DFT results

Q: What does optB88-vdW give for a neutral Ir-on-In antisite (12-fold site) in LaIrIn5 [P4/mmm] (28-atom cell, from the pure elements)?
A: The defect formation energy is 1.0 eV.

Q: What does PBEsol give for a neutral F interstitial defect (F(i)) in GeSi2N4 [Imma, #74] (28-site supercell, all Δμ = 0 relative to the elemental phases)?
A: The defect formation energy is 2.0 eV.

Q: What does PET-MAD-S 1.6 (machine-learned potential) give for a neutral K vacancy in KYPt2P2 [Pmm2] (24-atom cell, from the pure elements)?
A: The defect formation energy is 1.7 eV.

Q: What does PBE give for a neutral In monovacancy (VIn) in ordered In0.5Ga0.5AlO3 [R3, #146] (40-site supercell, all Δμ = 0 relative to the elemental phases)?
A: The defect formation energy is 7.1 eV.